Simulation summary

| formula | symmetry | system | functional | remark | defect formation energy [eV] |
|---|---|---|---|---|---|
| Ta<sub>5</sub>Ge<sub>3</sub> | I4/mcm | neutral Ge vacancy defect, Ge-rich environment, lattice site 8h, frac. coords 0.36 0.86 0 | r2SCAN | - | 1.56 |
| ZrSe<sub>5</sub> | Cmcm | neutral Zr vacancy defect, Zr-rich growth conditions | r²SCAN+rVV10 | Another defect let the crystal relax to a form that is 6 meV per atom lower, so the crystal is unstable at 0 K, and these numbers are for the undistorted form | 7.01 |
| Li<sub>6</sub>UO<sub>6</sub> | R-3m | neutral O vacancy defect, O-rich growth conditions | r2SCAN | - | 5.09 |
| Gd<sub>3</sub>RuO<sub>7</sub> | Cmc2<sub>1</sub> | neutral Ru vacancy defect, Ru-rich growth conditions | r2SCAN | - | 7.96 |
| LaIrIn | P-62m | neutral Ir vacancy defect, Wyckoff position 2d (1/3, 2/3, 0.5), Ir-rich conditions | r2SCAN | - | 1.07 |
| ScSb<sub>3</sub>Te<sub>6</sub> | R-3m | neutral Te vacancy defect, under Te-rich growth conditions, 3a site at x = 0, y = 0, z = 0 | r²SCAN+rVV10 | - | 1.59 |
| CoN | F-43m | neutral N vacancy defect, N-rich growth conditions | r2SCAN | - | 0.73 |
| hexagonal CaAl<sub>2</sub>O<sub>4</sub> | - | neutral Ca vacancy defect, Ca-rich growth, 2b site at fractional coordinates 1/3, 2/3, 0.57 | r2SCAN | - | 10.31 |
| Pb<sub>4</sub>(CO<sub>3</sub>)Cl<sub>6</sub>·H<sub>2</sub>O | P2<sub>1</sub>/m | neutral Cl vacancy defect, 2e site (0.76, 0.25, 0.1), under Cl-rich conditions | r²SCAN+rVV10 | - | 3.42 |
| ZrNiCu | Cmcm | neutral Ni vacancy defect, Ni-rich growth conditions | r2SCAN | - | 1.78 |
| Gd4Zr3O12 | P-1 | neutral O vacancy, site 2i at 0.17 0.43 0.57, O-rich | r2SCAN | - | 6.59 |
| RhPSe | P2<sub>1</sub>3 | neutral Se vacancy defect, Se-rich growth conditions | r2SCAN | - | 3.72 |
| InVO<sub>4</sub> | Cmcm | neutral O vacancy defect, at (0, 0.25, 0.05), Wyckoff 8f, μ_O at the O-rich limit | r2SCAN | - | 4.58 |
| Rb<sub>2</sub>Cu(H<sub>2</sub>P<sub>2</sub>O<sub>7</sub>)<sub>2</sub>·2H<sub>2</sub>O | P-1 | neutral P vacancy defect, Wyckoff position 2i (0.25, 0.69, 0.76), P-rich limit | r2SCAN | - | 10.64 |
| ordered Mg<sub>0.5</sub>Zn<sub>0.5</sub>Se | Pmn2<sub>1</sub> | neutral Zn vacancy defect, Zn-rich growth conditions | r²SCAN+rVV10 | - | 4.19 |
| Ga2GeO4 | Ama2 | neutral O vacancy, site 4a at 0 0 0.11, O-rich | r2SCAN | - | 3.26 |
| NdHO | P4/nmm | neutral Nd vacancy defect, 4e site (0, 0, 0.5), under Nd-rich conditions | r2SCAN | - | 7.36 |
| Sc4MgGa5 | P4/mmm | neutral Ga vacancy, site 2h at 0.5 0.5 0.1, Ga-rich | r2SCAN | - | 0.84 |
| La2RuRh3Si4 | P-4m2 | neutral Si vacancy, site 2g at 0 0.5 0.62, Si-rich | r2SCAN | - | 2.90 |
| PtS | P42/m | neutral Pt vacancy, site 2e at 0 0 0.25, Pt-rich | r2SCAN | - | 2.28 |
| CoRu<sub>7</sub> | P-6m2 | neutral Ru vacancy defect, Wyckoff position 3k (0.84, 0.16, 0.5), Ru-rich limit | r2SCAN | - | 2.36 |
| Mg30CdZnO32 | P4/mmm | neutral Zn vacancy, Zn-rich | r2SCAN | - | 4.90 |
| trigonal Ge<sub>2</sub>Sb<sub>2</sub>Te<sub>5</sub> | - | neutral Te vacancy defect, Wyckoff position 2d (1/3, 2/3, 0.41), Te-rich conditions | r²SCAN+rVV10 | - | 1.59 |
| BaO<sub>3</sub> | Aea2 | neutral O vacancy defect, under O-rich growth conditions, 4a site at x = 0, y = 0, z = 0.47 | r2SCAN | - | 0.07 |
| Pt<sub>9</sub>Ga<sub>3</sub>B<sub>4</sub> | P-62c | neutral Ga vacancy defect, Ga-rich growth conditions | r2SCAN | - | 1.73 |
| CuAl2-type Ta2Ni | I4/mcm | neutral Ta vacancy, Ta-rich | r2SCAN | ends as Ni on Ta's site beside a vacancy of Ni | 3.33 |
| ordered In<sub>0.5</sub>Al<sub>0.5</sub>As | R3m | neutral As vacancy defect, under As-rich growth conditions, 3a site at x = 0, y = 0, z = 0.62 | r²SCAN+rVV10 | - | 2.84 |
| 1T-TiSe<sub>2</sub> | - | neutral Ti vacancy defect, Ti-rich growth conditions | r²SCAN+rVV10 | - | 5.68 |
| ordered ZnSe<sub>0.8</sub>S<sub>0.2</sub> | R3m | neutral Zn vacancy defect, under Zn-rich growth conditions, 3a site at x = 0, y = 0, z = 0.2 | r2SCAN | - | 3.63 |
| PbNb3S6 | P63/mcm | neutral Nb vacancy, site 4c at 1/3 2/3 0.25, Nb-rich | r2SCAN | - | 5.26 |
| CoAs<sub>2</sub>O<sub>6</sub> | P-31m | neutral Co vacancy defect, Co-rich growth conditions | r²SCAN+U | - | 6.40 |
| HoPd2Ge2 | I4/mmm | neutral Pd vacancy, Pd-rich regime | r2SCAN | - | 1.21 |